| Compound | Method | Remark | Mass density of the insulator [g/cm³] | Relative permittivity of the insulating film at optical frequencies |
|---|---|---|---|---|
| amorphous Hf0.8Al0.2O1.16N0.5 on GaN | r2SCAN | a learned potential made the glass | 8.58 | 4.80 |